Calculated properties

We ran RPBE//rev-vdW-DF2 on the reaction SiOH* → OH* + Si* on Ru(0001) (remark: not checked against measurements) and found that its reaction energy (each species adsorbed separately) is 1.13 eV.
We ran HSE06 on r2SCAN geometries on an O atom (bonded to 1 Ga and 3 Zn; 2.64 Å from the defect) at interstitial H (charge -1; as a hydroxyl; nearest metals Zn at 2.4 Å, Zn at 2.4 Å, Zn at 2.6 Å, Zn at 2.7 Å and In at 2.7 Å) in amorphous oxide with a metal composition of In:Ga:Zn = 1:3:6 (remark: such values missed their lab check; a learned potential made the glass; it may ionize in a larger cell; metals trap two of the electrons, and in HSE06 such forms are almost never as stable as charge +1) and found that its quadrupole coupling C_Q of ¹⁷O is 2.23 MHz.
When the reaction O-H* + Hf(OtBu)4 → O-Hf(OtBu)3* + tBuOH (Hf(OtBu)4 = tetrakis(tert-butoxo)hafnium) at a full inhibitor layer of aniline (bound by aniline + OH* → C6H6N* + H2O; 4.2 per nm²) on a-HfO2 slab with 6.7 surface OH per nm² (slab cell with a surface area of 1.19 nm²) is calculated with HSE06-D3(BJ)//r2SCAN+rVV10 (remark: not checked against measurements; a surface atom is drawn up, over an unknown barrier; an unconfirmed saddle; one patch of a glass that a learned potential made), the transition-state energy (relative to the separated reactants) is 1.58 eV and the shift of the transition-state energy by the inhibitor (inhibited less uninhibited surface, each at its best site) is 3.71 eV.
When a shorted capacitor of tetragonal (P4mm) KNbO3 (001) between Ir-ended IrAl(001) electrodes (17 cation planes thick, ending in NbO2, CsCl-type IrAl strained to fit the film, abrupt single-domain model, planes counted from the interface that the polarization points away from) is calculated with r2SCAN+rVV10 (remark: not checked against measurements; the electrode is strained by up to 6.1%), the density of states at the Fermi level in cation plane 7 is 0.0097 per eV per cation, the density of states at the Fermi level in cation plane 8 is 0.00043 per eV per cation, the density of states at the Fermi level in cation plane 9 is 0.049 per eV per cation, the density of states at the Fermi level in cation plane 10 is 0.0014 per eV per cation, the density of states at the Fermi level in cation plane 11 is 0.14 per eV per cation and the density of states at the Fermi level in cation plane 12 is 0.0030 per eV per cation.
When surface decomposition of SiCl2F* to SiClF* + Cl* on the Si termination of CoSi2(111) is calculated with harmonic transition-state theory on rev-vdW-DF2 (remark: this method missed its lab check on barriers), the log10 of the forward rate constant in s⁻¹ (200 °C) is 9.0, the log10 of the forward rate constant in s⁻¹ (300 °C) is 9.6, the log10 of the forward rate constant in s⁻¹ (400 °C) is 10.1 and the log10 of the backward rate constant in s⁻¹ (300 °C, per site at unit coverages) is 11.0.
We ran DD-RSH-CAM on interstitial Mg in ferroelectric LiNbO3 (R3c) (remark: a lower state may be missing; the guest may have taken a host atom's site; this method missed its lab check on levels) and found that its emission width at 300 K (hole capture at charge +1) is 0.73 eV.
When P on Si's site in Si2N2O (Cmc21) (charge -2, spin 1/2, about C1 symmetry, nucleus: O with 1 Si at 1.62 Å and 1 P at 1.63 Å, 1.63 Å from the atom with the most spin) is calculated with DD-PBE0 on HSE06 geometries (remark: this charge is never the stable one), the isotropic ¹⁷O hyperfine coupling a is -7.16 MHz, the axial ¹⁷O hyperfine coupling b (A∥ = a + 2b) is -9.92 MHz, the quadrupole coupling eQVzz/h of ¹⁷O is -5.40 MHz and the net spin on the atom (in its Voronoi cell) is 0.061 electrons.
We ran optB88-vdW//r2SCAN+rVV10 on the reaction HfCl4 → HfCl3* + Cl* at a full inhibitor layer of ethanol (bound by EtOH → C2H5O* + ½ H2; 5.4 per nm²) on bare cobalt(0001) (slab cell with a surface area of 1.47 nm²) (remark: not checked against measurements; the inhibitors move aside, over an unknown barrier) and found that its reaction energy (from the separated reactants to the adsorbed products) is -0.59 eV.
When S diffusing interstitially in orthorhombic titanium disilicide (TiSi2) (Fddd) (H2S and H2 both at 1 bar, dilute solution assumed and compound formation excluded, fastest-direction component, along [001] with a the short axis and c the long axis, host Si pushed off its site and replaced by S in the equilibrium geometry) is calculated with PBEsol + harmonic transition-state theory on rescaled r2SCAN geometries and vibrations (remark: not checked against measurements), the log10 of the permeability in atoms/(m s) (100 °C) is -26.5, the log10 of the permeability in atoms/(m s) (400 °C) is -5.7 and the log10 of the permeability in atoms/(m s) (800 °C) is 4.0.
We ran r2SCAN+rVV10 on the reaction O(g) → O(surface) on initially bare Cu(111), after adsorbing 9.1 O per nm² (0.66 nm² cell) (remark: this method missed its lab check; a rebuilt layer, which a real surface needn't reach) and found that its mean reaction energy (from zero up to this coverage) is -4.54 eV.
When electron-impact ion-pair formation from gas-phase SiHCl2Br giving SiHCl2⁺ and Br⁻ is calculated with ωB97M-V//ωB97X-D3(BJ) (remark: not checked against measurements), the thermochemical threshold energy at 0 K is 8.41 eV.
We ran CCSD(T)//ωB97X-D3(BJ) on the gas-phase dissociative electron attachment e⁻ + TaO(OMe) → TaO⁻ + OCH3 (remark: not checked against measurements) and found that its thermochemical threshold energy at 0 K is 3.79 eV.
We ran HSE06 on r2SCAN geometries on an O atom (bonded to 1 In, 1 Ga and 1 Zn; 3.55 Å from the defect) at an O vacancy holding one H (charge -1; as H on metal; the missing O was bonded to 1 In, 2 Ga and 1 Zn; nearest metals Ga at 1.6 Å, In at 1.8 Å, Ga at 2.1 Å, Zn at 2.6 Å and Zn at 3.6 Å) in amorphous oxide with a metal composition of In:Ga:Zn = 1:2:1 (remark: such values missed their lab check; a learned potential made the glass; metals trap two of the electrons, and in HSE06 such forms are almost never as stable as charge +1; the sign means little, as η is near 1) and found that its quadrupole coupling C_Q of ¹⁷O is -4.37 MHz.
We ran PBE0-D3(BJ) on gaseous [BeCl2]2 and found that its shortest Be-Cl distance (centre to ligand) is 1.822 Å, its longest Be-Cl distance (centre to ligand) is 1.993 Å, its intrinsic atomic orbital charge on the central Be is 1.49 e, its Bader charge on the central Be is 1.70 e and its distance between the two central atoms is 2.539 Å.
When the reaction O-H* + HfCp(OMe)3 → O-Hf(OMe)3* + CpH (HfCp(OMe)3 = (cyclopentadienyl)trimethoxohafnium) on hydroxylated (-111) surface of monoclinic ZrO2, with 4.5 bridging OH groups per nm² (slab cell with a surface area of 1.33 nm²) is calculated with HSE06-D3(BJ)//r2SCAN+rVV10 (remark: r2SCAN+rVV10 missed its lab check on barriers; includes a rearrangement of the surface), the activation barrier (from the adsorbed state) is 0.83 eV.
When the reaction Si-N + NH3 → Si-NH2 + H-N of one molecule with one Si-N bond in amorphous Si3N4 (at one 1.65 Å bond picked for a low transition state and for a low product, with the attacked Si bonded to 4 N, and the leaving N to 3 Si at angles of 118° and 132° to the bond) is calculated with r2SCAN on r2SCAN+rVV10 geometries (remark: barely checked against measurements; a learned potential made the glass; probably about 0.2 eV too low, to judge by coupled cluster on molecules; the attacked bond doesn't fully break), the transition-state energy (relative to the free gas and the empty glass) is 0.93 eV and the activation barrier (from the molecule's lowest state beside the bond) is 1.32 eV.